Compound  Space group  Functional  Remark  Energy of mixing from MgZn7O8 and MgZn7S8 in the P3m1 structure [meV/atom]
monoclinic Mg1 O4 S4 Zn7  #8  r2SCAN+D4  doubtful: it includes the strain energy of another functional's geometry  72.91